DFT results

compound; symmetry; system; theory; remark; result
Pt2LaSr7; #65; (100) face; r²SCAN; -; work function 2.6 eV
SnPbLi2Te3; #166; -; r2SCAN+rVV10; -; "shear modulus 23 GPa; Young's modulus 58 GPa"
Ho5CuBi3; P63/mcm; -; r²SCAN; -; "density 10.76 g/cm³; energy above competing phases 54 meV/atom; states at Fermi level 0.88 per eV per atom"
InCd12Na; #226; -; GGA-PBEsol; -; "lowest optical vibration at Γ 27 cm⁻¹; highest vibration at Γ, without the longitudinal shift 156 cm⁻¹; frequency of Na in step with its own copies 38 cm⁻¹"
CuSiP2; I-42d; -; r²SCAN; -; volume 18 Å³ per atom
Hf2ZnN2S2; #166; -; rev-vdW-DF2; -; "density 8.24 g/cm³; energy above competing phases 80 meV/atom"
MgSb2; #98; -; r2SCAN+rVV10; -; volume 31 Å³ per atom
RuTl4F6; #167; -; HSE; -; "highest vibration at Γ, without the longitudinal shift, in HSE06 402 cm⁻¹; strength of the strongest infrared line in HSE06 598 km/mol per formula unit; strength per volume of all the infrared lines in HSE06 10.30 km/mol per Å³; share of the strongest infrared line in the strength of all, in HSE06 26 %; frequency of the strongest infrared line in HSE06 366 cm⁻¹"
PmPt2B2C; I4/mmm; -; r²SCAN; 4f levels left out; calculated band gap 0.0 eV
hafnium oxysulfide; #186; -; r2SCAN+rVV10; -; "density 8.05 g/cm³; cohesive energy 6.93 eV/atom"
IrPtO2; #166; -; SCAN; -; formation energy -0.5 eV per atom
Cs3TaSb8; C2; -; r2SCAN+rVV10; -; net magnetic moment 0.0 μB per atom